Computed values

AlNi [Pm-3m, No. 221], vacancy-mediated migration of Ir, starting from Ir on Al's site and a vacancy of Al, whose lowest pair has Ir moved to Ni's site by PBEsol on r2SCAN geometries (remark: not checked against measurements; a lower, disordered structure isn't counted; an upper bound; activation energies built on it missed their lab check) => migration barrier in all three dimensions 2.24 eV, highest transition-state energy among the impurity hops, referenced to the ground-state impurity–vacancy complex 1.31 eV
rearranged form of fluorinated wurtzite ZnO(10-10), with F, recoil ejection of F from the surface, kick 25° from the outward normal at a random open azimuth to the F atom, which has 2 F-Zn bonds to the surface and is outermost, 1.34 nm² cell at 0 K, one trajectory after a recoil of 6.659 eV by r2SCAN molecular dynamics => increase in potential energy at t = 7.88 fs 1.15 eV, increase in potential energy at t = 15.56 fs 2.53 eV, increase in potential energy at t = 26.23 fs 3.72 eV, increase in potential energy at t = 39.03 fs 4.40 eV, increase in potential energy at t = 53.66 fs 4.72 eV, increase in potential energy at t = 71.94 fs 4.83 eV
Ge, In_Ge–As_Ge, at the measured lattice, charge 0, atom: In with 3 Ge at 2.55 to 2.56 Å and 1 As at 2.62 Å, part of the defect by PBEsol ΔSCF on r2SCAN geometries (remark: such values missed their lab check, which had only other elements; one k-point can split like atoms by about 0.3 eV) => In 3d core-level shift with respect to In_Ge in the -1 charge state 0.45 eV
COOH adsorbed on Rh(111) precovered with 1.9 (Cp) per nm², 1.57 nm² cell by rev-vdW-DF2 (remark: this method missed its lab check on clean surfaces; the clean surface's cell may differ in width) => adsorption energy difference from the bare surface (positive if weaker) -0.09 eV
β-Si3N4, Rh_Si, charge +1, no free-carrier scattering, 1e20 defects/cm³, averaged over directions by HSE06 (partly with r2SCAN force constants) + T-matrix and Boltzmann transport (remark: the same calculation in r2SCAN missed its lab check on dopants that give free carriers; the defect's scattering is probably a little low; may not be converged in the phonon mesh; this method makes the pure crystal's conductivity far too high) => κ_L (300 K, boundary MFP 20 nm) 16.5 W/(m K), κ_L (300 K, boundary MFP 100 nm) 28.0 W/(m K), κ_L (300 K, boundary MFP 1000 nm) 40.4 W/(m K)
an N vacancy with added H near the interface of Si3N4 on the polar faces of GaN, 6.0 Å into the GaN from interface 2, the N face, (000-1), of GaN against Si3N4 by DFT-r2SCAN (remark: one site in one model; one charge is only metastable; the same calculation in HSE06 missed its lab check) => energy of the 0/-1 transition level relative to the valence-band edge of GaN 3.04 eV
wurtzite AlN [P63mc], Sr on Al's site, charge +1, spin 1, about Cs symmetry, nucleus: Sr with 5 N at 2.28 to 2.90 Å, part of the defect, 2.3 Å from the atom with the most spin by DD-PBE0 on HSE06 geometries => electric quadrupole coupling constant of strontium-87 -73.5 MHz, spin density integrated over the atom's Voronoi cell 0.106 electrons
reaction Ti(N(CH3)2)Cl2* → Ti(N(CH3)2)Cl* + Cl* on Si/Ti-terminated C54-TiSi2(131) (axes a < b < c) by optB88-vdW//rev-vdW-DF2 (remark: this method puts whole depositions too far uphill) => ΔE_r (each adsorbed species calculated separately) -0.02 eV
amorphous Ga-Zn oxide (Ga:Zn = 5:1), O atom (of a hydroxyl; neighbours Ga at 1.89 Å (which has 5 O), Ga at 1.89 Å (4 O); H at 1.001 Å; 1.0 Å from the defect) at interstitial H (charge -1; as a hydroxyl; nearest metals Ga at 2.4 Å, Ga at 2.5 Å, Ga at 2.5 Å, Ga at 2.6 Å and Zn at 2.6 Å) by r2SCAN ΔSCF (remark: a learned potential made the glass; metals trap two of the electrons; includes a lasting rearrangement of the glass; without the cell's charged background, about 0.2 eV higher per unit of positive charge) => oxygen 1s core-level binding energy minus its mean value in the film without defects 1.24 eV
reaction Mo(C6H6)2* → Mo(cyclo[CCHCHCHCHCH])(C6H6)* + H* on Mo/N-terminated β-Mo2N(001) by harmonic transition-state theory on optB88-vdW//rev-vdW-DF2 (remark: the same calculation in rev-vdW-DF2 missed its lab check on barriers; an adsorbed state has a lower form, perhaps behind a barrier) => log10 of the forward rate constant in s⁻¹ at 200 °C 10.9, log10 of the forward rate constant in s⁻¹ at 300 °C 11.3, log10 of the forward rate constant in s⁻¹ at 400 °C 11.6
WCl5 adsorbed on Si0.5Ge0.5(100), with OH on each dimer's Si and H on its Ge, on alternate sides of the row, coverage 0.82 per nm², intact by r2SCAN+rVV10 (remark: the gap nearly closes, so it's sensitive to the cell and method; one random arrangement of the alloy) => shortest W(adsorbate)-O(surface) bond length 2.14 Å, smallest H-acceptor separation among surface-donated O-H···Cl hydrogen bonds 2.38 Å, largest change in W-Cl bond length on adsorption 0.114 Å
amorphous In-Ga-Zn-O (In:Ga:Zn = 5:1:3), O atom (bonded to 2 In, 1 Ga and 1 Zn; to 1 In, 1 Ga and 2 Zn without the defect; 1.74 Å from the defect) at an O vacancy holding one H (charge +1; as H on metal; the missing O was bonded to 2 In and 2 Zn; nearest metals In at 1.9 Å, Zn at 2.0 Å, Zn at 2.4 Å, In at 2.6 Å and Ga at 3.5 Å) by DFT-r2SCAN (remark: not checked against measurements; a learned potential made the glass; without the cell's charged background, about 0.2 eV higher per unit of positive charge; with the core hole its sign may differ) => initial-state O 1s core-level binding energy shift relative to the O average in the defect-free film 0.37 eV, O 1s BE shift (initial state only, same atom, defective minus pristine) 0.18 eV
2H-WSe2 (P63/mmc) containing 2.0×10²¹ cm⁻³ substitutional O_Se defects (6.25% of Se sites), bulk layered crystal, periodic array of neutral dopants, at the undoped r2SCAN+rVV10 lattice, site symmetry 3m by r2SCAN+rVV10 (remark: not checked against measurements) => average distance from O to its nearest neighbors 2.094 Å, O off-center displacement 0.59 Å, average bond length of the replaced host atom before doping 2.533 Å
bare GaAs(001)c(4×4)α slab, reaction CCl4(g) → CCl3* + Cl* (dissociative adsorption; CCl3 goes to the As atom and Cl to the Ga atom) at the two atoms of one dimer (bare Ga and bare As), the dimer is the middle one of its block, 1.28 nm² cell by r2SCAN+rVV10 => zero-point energy correction to the activation energy from the adsorbed state -0.03 eV, ZPE contribution to the saddle-point energy relative to the separated reactants -0.01 eV, zero-point energy correction to the adsorption energy before reaction 0.01 eV, zero-point energy correction to the reaction energy from the separated reactants to the product 0.01 eV
amorphous Ga-Zn oxide (Ga:Zn = 2:1), O atom (bonded to 2 Ga and 1 Zn; 3.14 Å from the defect) at an O vacancy holding one H (charge +1; as H on metal; the missing O was bonded to 2 Ga and 1 Zn; nearest metals Ga at 1.6 Å, Zn at 2.4 Å, Ga at 2.4 Å, Ga at 3.1 Å and Ga at 3.1 Å) by HSE06 on r2SCAN geometries (remark: such values missed their lab check; a learned potential made the glass) => oxygen-17 quadrupolar coupling C_Q 4.99 MHz
inward diffusion of N at the Si-terminated (011) surface of RhSi in the MnP structure, axes b < a < c, the most weakly bound atom of an adsorbed layer of 5.1 N atoms/nm² (4 per cell), with the others left on the surface, from its most stable site on the surface to that up to 2.15 Å deep by r2SCAN+rVV10 on rescaled rev-vdW-DF2 geometries (remark: not checked against measurements; metastable, as a structure with another adatom moved lies lower; the saddle leads to a state with another adatom moved) => overall energy barrier without zero-point correction 1.73 eV
a single Sb adatom at a B step (with a triangular microfacet) of Au(111) by transition-state theory on PBEsol with r2SCAN+rVV10's prefactor (remark: the same calculation in r2SCAN+rVV10 missed its lab check on barriers) => hopping rate per path for step descent at 25 °C 1.3 s⁻¹, hopping rate per path for step descent at 100 °C 400 s⁻¹, hopping rate per path for step descent at 250 °C 260000 s⁻¹, hopping rate per path for step descent at 400 °C 9.7e+06 s⁻¹
amorphous In-Ga-Zn-O (In:Ga:Zn = 10:1:1), In atom (bonded to 6 O; 3.92 Å from the defect) at interstitial H (charge -1; as H on metal; nearest metals Zn at 1.9 Å, Ga at 2.0 Å, In at 2.1 Å, In at 3.1 Å and In at 3.1 Å) by DFT-r2SCAN (remark: not checked against measurements; a learned potential made the glass; usually not the lowest form at this charge; without the cell's charged background, about 0.2 eV higher per unit of positive charge; with the core hole its sign may differ) => initial-state In 1s core-level binding energy shift relative to the In average in the defect-free film 0.14 eV, In 1s BE shift (initial state only, same atom, defective minus pristine) -0.05 eV
decomposition of surface-bound (CH3)2NNH2 to surface-bound CH3N(CH2)NH2 and hydrogen adatom on Co(0001) by harmonic transition-state theory on optB88-vdW//rev-vdW-DF2 (remark: the same calculation in rev-vdW-DF2 missed its lab check on barriers) => log10 of the forward rate constant in s⁻¹ at 200 °C 4.7, log10 of the forward rate constant in s⁻¹ at 300 °C 6.1, log10 of the forward rate constant in s⁻¹ at 400 °C 7.1, log10 of the site-normalized backward rate constant in s⁻¹ at unit coverages, 300 °C 5.1, log10 of the reaction probability per gas-surface collision at 300 °C -0.6
zircon-type HfSiO4, H_i–Ti_Hf, charge 0, spin 1/2, about C1 symmetry, nucleus: O with 1 Si at 1.62 Å, 1 Ti at 2.14 Å and 1 Hf at 2.23 Å, 2.14 Å from the atom with the most spin by DFT-HSE06 => ¹⁷O principal hyperfine coupling constant (smallest in magnitude) 0.48 MHz, oxygen-17 hyperfine interaction tensor eigenvalue with the middle absolute value 5.32 MHz, largest-magnitude principal value of the ¹⁷O hyperfine tensor 6.12 MHz, core contribution to the ¹⁷O Fermi contact term 0.66 MHz
cubic Sc2O3 [Ia-3], Zr on Sc's site next to interstitial H, charge 0, on the Sc site with 6 O at 2.08 to 2.16 Å by DFT-r2SCAN (remark: such values missed their lab check) => initial-state O 1s core-level binding-energy shift relative to the perfect crystal (single atom 1.9 Å from the defect center, lower value of the 2 inequivalent sites at that distance) 0.14 eV, O 1s BE shift vs. defect-free bulk in the initial-state approximation (single atom 1.9 Å from the defect centre, higher-valued of 2 environments at this distance) 0.23 eV, initial-state chemical shift of the oxygen 1s binding energy for one atom 2.0 Å from the centre of the defect, referenced to the perfect lattice 0.32 eV, initial-state chemical shift of the oxygen 1s binding energy for one atom 2.6 Å from the centre of the defect, referenced to the perfect lattice 0.30 eV, initial-state chemical shift of the oxygen 1s binding energy for one atom 2.9 Å from the centre of the defect, referenced to the perfect lattice 0.24 eV, initial-state chemical shift of the oxygen 1s binding energy for one atom 3.0 Å from the centre of the defect, referenced to the perfect lattice -0.01 eV
single Ni adatom at a square-microfacet (A-type) step on the Cu(111) surface by transition-state theory on PBEsol with r2SCAN+rVV10's prefactor (remark: the same calculation in r2SCAN+rVV10 missed its lab check on barriers) => hopping rate per path for step descent at 25 °C 0.0050 s⁻¹, hopping rate per path for step descent at 100 °C 4.4 s⁻¹, hopping rate per path for step descent at 250 °C 10000 s⁻¹, hopping rate per path for step descent at 400 °C 750000 s⁻¹
amorphous In-Ga-Zn-O (In:Ga:Zn = 4:1:1), O atom (bonded to 2 In and 1 Ga; 2.68 Å from the defect) at an O vacancy with one H 4.2 Å away (charge -1; as H on metal; the missing O was bonded to 1 In and 2 Ga; the metals nearest to the vacant site are Zn at 1.7 Å, In at 1.8 Å, In at 2.3 Å, In at 2.4 Å and Ga at 3.5 Å) by HSE06 on r2SCAN geometries (remark: such values missed their lab check; a learned potential made the glass; metals trap two of the electrons, and in HSE06 such forms are almost never as stable as charge +1) => oxygen-17 quadrupolar coupling C_Q 5.56 MHz
OSiMe3- and OH-terminated amorphous SiO2 (2.1 and 2.1 per nm², respectively), surface C atom (bonded to 3 H, and to C of the adsorbate; 1.2 Å above the adsorbate-free surface's top heavy atom) beside reacted acetone (turned into C4H9O (with CH3 from the slab, on Si)), coverage 0.69 per nm² by PBEsol ΔSCF on r2SCAN+rVV10 geometries (remark: its lab check passed, but had no case like this; one small patch, and a learned potential made the glass; the surface is metastable, as it has a lower form; other products may be lower) => C 1s core-level binding energy (CLBE, from the surface's pre-adsorption vacuum level, aligned to one measured peak) 289.48 eV
the gas-phase ligand exchange ReF6 + TiCl4 → ReClF5 + TiCl3F by ωB97X-D3(BJ) => newly formed Re–Cl bond distance in product 1 2.24 Å, Mayer bond order between the newly bonded Re and Cl atoms in the first product 1.22, Hirshfeld partial charge on the Re atom of the first product 0.84 e, Ti-F bond length in the second product (bond formed by the reaction) 1.73 Å, BO_Mayer(Ti–F) of the new bond in product 2 1.03, Hirshfeld atomic charge of Ti in the second reaction product 0.52 e
wurtzite AlN alloyed with Mg and V at 8.33% and 4.17% of the cation sites, respectively, stress-free, one quasi-random Al42Mg4V2N48 cell, lowest unconstrained path found for polarization reversal in 48 formula units by r2SCAN+rVV10 => average volume per cation in the transition-state structure 21.54 Å³, c/a (TS) 1.606, calculated band-gap energy (at the transition state) 1.49 eV
HfO2(-111) (monoclinic, hydroxylated, terminal OH 2.3/nm², bridging OH 2.3/nm²), band of the Hf-O stretch of O bonded to Hf and Mo (mixed with the antisymmetric Hf-O stretch of O bonded to three Hf and Mo; Mo-O stretch of O bonded to three Hf and Mo; one mode per cell) at the reacting site before the step O-H* + O-MoO2Cl* → (O)2MoO2* + HCl (earlier: MoO2Cl2 binds at O-H and loses Cl as HCl), 1.3 nm² cell by rev-vdW-DF2 (remark: other bonds also changed, which the equation doesn't show) => avg. bond length (stretching bonds) 2.214 Å
monoclinic Ga2O3, H_i–V_Ga, on the Ga site with 4 O neighbours at a mean 1.84 Å, net spin 1 μB at charge -1 and 0 μB at charge -2, in a metastable form at charge -1 by HISS (remark: the host also self-traps holes; such values missed their lab check) => classical (Franck-Condon) emission energy for radiative hole capture at charge -2 0.72 eV, vertical absorption energy for exciting a valence band electron to the defect at charge -1 3.69 eV
silicon nitride wet-etch step in which two HF molecules cleave the Si-N bond of the model cluster Si(NHSiH3)F2-NHSiH3 in water, 3 further explicit waters, etchant at 1 mol/L, its parts already together, associative path by LC-ωPBE-D3(BJ)/SMD//B3LYP-D4 (remark: this method missed its lab check) => ΔG_RC relative to isolated reactants (T = 25 °C) 32.0 kJ/mol, free energy of TS1 (Si–F formation with H transfer) relative to the isolated reactants at 25 °C 45.7 kJ/mol, Gibbs free energy of the first intermediate (adduct) relative to the separated reactants at 25 °C 24.2 kJ/mol, ΔG(IM2) relative to isolated reactants (adduct, T = 25 °C) -1.8 kJ/mol, relative free energy ΔG of the adduct INT3 at 25 °C with the separated reactants as reference 17.8 kJ/mol, G_rel of the 4th intermediate (adduct, 25 °C, separated reactants as reference) -37.1 kJ/mol
tin-doped α-Ga2O3 (R-3c), 6.25% Ga-site substitution, 2.6×10²¹ cm⁻³, periodic array of neutral dopants, at the undoped r2SCAN lattice, no spin-orbit coupling by LAK on r2SCAN geometries (remark: not checked against measurements) => E_F − E_C (rigid-band approximation, undoped host at the same electron concentration) 1.784 eV, D(E_F) for rigid bands of the pure host at matched electron density 3e+21 per eV per cm³
monoclinic ZrO2, Si_Zr–Mg_Zr, charge -2, C1 symmetry, local vibrational mode: the 2nd highest of 3, mainly a stretch of O-Si by PBEsol at r2SCAN's lattice (remark: its lab check passed, but had no case like this; the structure may be metastable in r2SCAN) => mode frequency (harmonic) 870 cm⁻¹
rock salt AlN with C on 4.17% of the anion sites and O on 4.17% of the anion sites, stress-free, Al48C2N44O2 cell by HSE06 on r2SCAN+rVV10 geometries (remark: this method missed its lab check) => calculated band-gap energy (counting any defect levels) 5.68 eV